Simulation summary

[WC] AlTa4W5 (space group P4/mmm): calculated electronic band gap = 0.00 eV